{"formula": "C2N2Se3", "sg": "Pnma", "xc": "GW (G0W0@r2SCAN)", "calculated Eg [eV]": 3.90}
{"formula": "CrRh4", "sg": "#87", "case": "-1% biaxial strain in the (001) plane", "xc": "PBEsol", "calculated Eg [eV]": 0.00}